Formula  Case  Theory  Remark  Result
gas-phase dissociative ionization e⁻ + Si(vinyl)3 → Si(vinyl)2⁺ + C2H3 + 2 e⁻  -  ωB97M-V//ωB97X-D3(BJ)  not checked against measurements  thermodynamic threshold (T = 0 K) 10.56 eV
w-Al0.75Sc0.25N:In with In at 16.7% of cation sites  stress-free, one quasi-random Al28Sc12In8N48 cell, single domain  PBEsol  the same calculation in r2SCAN+rVV10 missed its lab check  33 component of the piezoelectric strain tensor d 14.8 pm/V; 31 component of the piezoelectric strain tensor d -5.9 pm/V; 15 component of the piezoelectric strain tensor d -3.9 pm/V; substrate-clamped piezoelectric response d33,f along c 8.63 pm/V